Calculated properties

| crystal | symmetry | theory | result |
|---|---|---|---|
| AlGa5InP7 | R3m, No. 160 | PET-MAD-S 1.6 (machine-learned potential) | shear modulus (Hill average) 44.87 GPa; Young's modulus (Hill average) 112.5 GPa; elastic constant C11 143.6 GPa; elastic constant C12 45.96 GPa; elastic constant C13 36.47 GPa; elastic constant C33 158.8 GPa |
| Al2GaTl2N5 | I-4m2, No. 119 | GGA-PBEsol | shear modulus (Hill average) 70.52 GPa; Young's modulus (Hill average) 183.8 GPa; elastic constant C11 276.3 GPa; elastic constant C12 64.72 GPa; elastic constant C13 128.9 GPa; elastic constant C33 203.7 GPa |
| Ag2CdSiSe4 | I-42m | SevenNet-l3i5+D3(BJ) (machine-learned potential) | shear modulus (Hill average) 9.13 GPa; Young's modulus (Hill average) 25.93 GPa; elastic constant C11 61.88 GPa; elastic constant C12 52.62 GPa; elastic constant C13 48.58 GPa; elastic constant C33 64.85 GPa |
| ordered In0.25Ga0.75Sb | I-42m, No. 121 | PET-OMAD-S+D3(BJ) (machine-learned potential) | shear modulus (Hill average) 24.38 GPa; Young's modulus (Hill average) 62.99 GPa; elastic constant C11 71.28 GPa; elastic constant C12 40.57 GPa; elastic constant C13 39.84 GPa; elastic constant C33 70.44 GPa |
| AgPtZrMg | F-43m, No. 216 | SevenNet-0 (machine-learned potential) | shear modulus (Hill average) 21.31 GPa; Young's modulus (Hill average) 60.42 GPa; elastic constant C11 137.2 GPa; elastic constant C12 114.1 GPa; elastic constant C44 32.10 GPa; Poisson's ratio (Hill average) 0.417 |
| InAlTe2 | R-3m | MACE-MPA-0 (machine-learned potential) | shear modulus (Hill average) 17.38 GPa; Young's modulus (Hill average) 44.72 GPa; elastic constant C11 64.04 GPa; elastic constant C12 22.83 GPa; elastic constant C13 26.16 GPa; elastic constant C33 41.46 GPa |
| Zn3HfAl2 | P4/mmm, No. 123 | PET-MAD-S 1.6 (machine-learned potential) | shear modulus (Hill average) 32.06 GPa; Young's modulus (Hill average) 86.97 GPa; elastic constant C11 111.0 GPa; elastic constant C12 98.39 GPa; elastic constant C13 78.84 GPa; elastic constant C33 184.1 GPa |
| AlCuCoTi | Pmmm, No. 47 | PET-OMat-S (machine-learned potential) | shear modulus (Hill average) 57.58 GPa; Young's modulus (Hill average) 152.4 GPa; Poisson's ratio (Hill average) 0.324; longitudinal speed of sound in a polycrystal 5.951 km/s; transverse speed of sound in a polycrystal 3.039 km/s; elastic Debye temperature 429.6 K |
| CoIrRuNb | Pmmm, No. 47 | SevenNet-l3i5 (machine-learned potential) | shear modulus (Hill average) 65.66 GPa; Young's modulus (Hill average) 181.8 GPa; Poisson's ratio (Hill average) 0.385; longitudinal speed of sound in a polycrystal 5.206 km/s; transverse speed of sound in a polycrystal 2.253 km/s; elastic Debye temperature 312.3 K |
| WPO4 | Amm2 | PET-OMAD-S (machine-learned potential) | shear modulus (Hill average) 45.23 GPa; Young's modulus (Hill average) 121.9 GPa; highest zone-centre vibration of the computed cell 1008 cm⁻¹; Poisson's ratio (Hill average) 0.347; longitudinal speed of sound in a polycrystal 6.250 km/s; transverse speed of sound in a polycrystal 3.024 km/s |
| Ti4Zn | I4/mmm | MACE-MPA-0 (machine-learned potential) | shear modulus (Hill average) 42.51 GPa; Young's modulus (Hill average) 113.7 GPa; elastic constant C11 192.5 GPa; elastic constant C12 57.82 GPa; elastic constant C13 101.5 GPa; elastic constant C33 143.2 GPa |
| InKS2 | I-4m2, No. 119 | PET-OMat-S+D3(BJ) (machine-learned potential) | shear modulus (Hill average) 15.70 GPa; Young's modulus (Hill average) 40.95 GPa; elastic constant C11 83.99 GPa; elastic constant C12 5.71 GPa; elastic constant C13 17.67 GPa; elastic constant C33 63.41 GPa |